Calculated properties

When the recoil ejection of Ga from the surface of bare In0.5Ga0.5As(110) surface (kick 25° from the outward normal at a random open azimuth to the Ga atom, which has 3 Ga-As bonds to the surface and lies 0.84 Å below the highest atom, 1.46 nm² cell at 0 K) is calculated with r2SCAN (remark: on a coarse k-mesh that may miss the band edges), the calculated band gap of the slab (before the kick) is 1.65 eV.
When the (111) surface plane of gallium phosphide GaP (#216) (18.9 Å slab, relaxed in the 1×1 cell, cut between atomic planes 2.36 Å apart, with Ga outermost on one side and P on the other) is calculated with r2SCAN (remark: may depend on the slab's thickness; on a k-mesh that may miss the band edges), the calculated band gap of the slab (with its surface states) is 0.00 eV.